First-principles data

Compound  Symmetry  Theory  Mean atomic volume [Å³ per atom]
RbNpO2(CO3)  No. 31  r2SCAN+U  18
LiSnO(AsO4)  No. 15  r2SCAN  13